Calculated properties

## Ba2TiSnO6 [Pmm2, No. 25], Cl_O defect (site 5 of 5), 1 of 24 replaced
PBE results
length of lattice vector a: 4.123 Å
cell parameter along the b axis: 8.191 Å
lattice parameter c: 4.296 Å
average distance from the impurity site to its closest neighbour: 2.426 Å
relative variation of the volume per atom: 4.059 %

## Mn2AgAl [P4/mmm, No. 123]
LDA results
remark: not the ground state
length of lattice vector a: 2.691 Å
lattice parameter c: 7.300 Å

## Pt2GeSi [Pmn21, No. 31], Ga_Ge defect, 25% Ga doping
r²SCAN results
length of lattice vector a: 3.627 Å
cell parameter along the b axis: 5.695 Å
lattice parameter c: 6.060 Å
mean dopant-site bond length (CN = 8): 2.679 Å
relative variation of the volume per atom: -0.683 %

## LiBiPb2O6 [R3, No. 146], Zr_Pb defect (site 2 of 2), 1 of 6 replaced
PBEsol results
length of lattice vector a: 5.731 Å
lattice parameter c: 14.56 Å
mean dopant-site bond length (CN = 6): 2.108 Å
relative variation of the volume per atom: -1.170 %

## CuS (copper(II) sulphide), isolated sheet
PBEsol results
length of lattice vector a: 4.426 Å
average nearest-neighbor distance: 2.270 Å
thickness between the outermost atoms: 1.011 Å
average distance between S and its 4 nearest neighbours: 2.270 Å

## NiCuAl3 [P3m1], Cd substituting for Al (next to 6 Al, 2 Cu and 3 Ni), 1 in 18
PBE results
length of lattice vector a: 4.122 Å
lattice parameter c: 4.961 Å
mean dopant-site bond length (CN = 11): 2.755 Å
relative variation of the volume per atom: 1.409 %

## hcp aluminium, Mg_Al defect, 1 of 48 replaced
PBEsol results
length of lattice vector a: 2.842 Å
lattice parameter c: 4.695 Å
mean dopant-site bond length (CN = 12): 2.888 Å
relative variation of the volume per atom: 0.587 %

## BaPbSn2O6 [Amm2], F substituting for O (6-fold site), 16.7% F
r²SCAN results
length of lattice vector a: 8.852 Å
cell parameter along the b axis: 5.894 Å
lattice parameter c: 5.921 Å
mean dopant-site bond length (CN = 2): 2.362 Å
relative variation of the volume per atom: 10.94 %

## Ge3Si3N8 [Cc, No. 9]
PBE results
length of lattice vector a: 8.085 Å
cell parameter along the b axis: 13.94 Å
lattice parameter c: 5.818 Å
β (conventional cell): 90.11 degrees

## Mo5Se7Te3 [Cm, No. 8]
PBE+D3(BJ) results
length of lattice vector a: 28.28 Å
cell parameter along the b axis: 3.346 Å
lattice parameter c: 6.794 Å
crystallographic density Dx: 7.450 g/cm^3
average nearest-neighbor distance: 2.562 Å
β (conventional cell): 101.1 degrees

## KReO4 (potassium tetraoxorhenate(VII)) [C2/c, No. 15]
PBEsol results
length of lattice vector a: 8.081 Å
cell parameter along the b axis: 12.49 Å
lattice parameter c: 5.714 Å

## Mo2S2SeTe [P3m1, No. 156], -3% biaxial strain in the (0001) plane
PBE+D3(BJ) results
length of lattice vector a: 3.166 Å
lattice parameter c: 12.72 Å

## Bi5SbSe6 [P3m1, No. 156], Sn_Bi defect (site 3 of 5), 1 of 15 replaced
PBE+D3(BJ) results
length of lattice vector a: 4.155 Å
lattice parameter c: 22.81 Å
mean dopant-site bond length (CN = 6): 2.987 Å
relative variation of the volume per atom: -0.726 %

## ZrTaC2 [R-3m, No. 166], W_Ta defect, 12.5% W doping
PBEsol results
length of lattice vector a: 3.202 Å
lattice parameter c: 15.78 Å
mean dopant-site bond length (CN = 6): 2.209 Å
relative variation of the volume per atom: -0.534 %

## ScInAlN3 [P-3m1], O substituting for N (next to 6 In), 1 in 24
r²SCAN results
length of lattice vector a: 3.116 Å
lattice parameter c: 15.39 Å
mean dopant-site bond length (CN = 6): 2.322 Å
relative variation of the volume per atom: 0.021 %

## BaNa2S2 [P-3m1, No. 164]
PBEsol results
length of lattice vector a: 4.546 Å
lattice parameter c: 7.395 Å

## Sn4C3Ge [R3m, No. 160]
r²SCAN results
length of lattice vector a: 3.723 Å
lattice parameter c: 37.56 Å

## SrRuO3 [Cmcm]
PBE results
length of lattice vector a: 3.245 Å
cell parameter along the b axis: 10.17 Å
lattice parameter c: 7.480 Å
crystallographic density Dx: 6.370 g/cm^3
average nearest-neighbor distance: 2.114 Å
average distance between Ru and its 6 nearest neighbours: 2.024 Å
experiment: SrRuO3 (orthorhombic perovskite, Pnma): density = 6518 kg/m³

## ZrN (zirconium(III) nitride) [P63/mmc, No. 194], C_N defect, +0.8% biaxial strain in the (0001) plane, 1/18 doping
PBEsol results
length of lattice vector a: 3.190 Å
lattice parameter c: 5.428 Å
mean dopant-site bond length (CN = 6): 2.285 Å
relative variation of the volume per atom: 0.148 %

## Co3Ni2Si10 [P-1, No. 2], Mn_Ni defect, 1 of 4 replaced
LDA results
length of lattice vector a: 3.743 Å
cell parameter along the b axis: 6.477 Å
lattice parameter c: 8.390 Å
mean dopant-site bond length (CN = 8): 2.290 Å
relative variation of the volume per atom: 0.422 %

## HfTaSSe3 [Cm, No. 8]
PBE+D3(BJ) results
length of lattice vector a: 13.53 Å
cell parameter along the b axis: 3.534 Å
lattice parameter c: 6.144 Å
β (conventional cell): 117.0 degrees

## delta′-dititanium nitride
PBEsol results
length of lattice vector a: 4.106 Å
lattice parameter c: 8.775 Å
crystallographic density Dx: 4.927 g/cm^3
average nearest-neighbor distance: 2.030 Å
smallest interatomic separation: 2.030 Å
experiment: a = 4.144, c = 8.787 Å (δ'); Ti2N (P42/mnm): density = 4.913 g/cm³ (X-ray density)

## C11b niobium disilicide
LDA results
length of lattice vector a: 3.244 Å
lattice parameter c: 8.163 Å

## ScAlO3 (scandium orthoaluminate) [R3c, No. 161], Ge_Al defect, 1 of 8 replaced
LDA results
length of lattice vector a: 5.063 Å
lattice parameter c: 13.14 Å
mean dopant-site bond length (CN = 6): 2.024 Å
relative variation of the volume per atom: 2.380 %